crystal & symmetry & theory & remark & energy of mixing ΔE_mix (reference states: CdP2 and CdAs2, both in space group Pna21) [meV atom⁻¹] \\
\hline
Cd4As3P5 & P1 & AM05 & doubtful: it includes the strain energy of another functional's geometry & 23.60 \\